{"compound": "an O vacancy near the interface of SiO2 on Si3N4", "system": "5.1 Å into the amorphous SiO2 from interface 1, at a site bonded to 2 Si", "method": "HISS", "remark": "one site in one model; a metastable level in HSE06; includes a wider rearrangement of the stack; the same calculation in HSE06 missed its lab check", "transition level above valence band of amorphous Si3N4 (+1/0) [eV]": 1.60}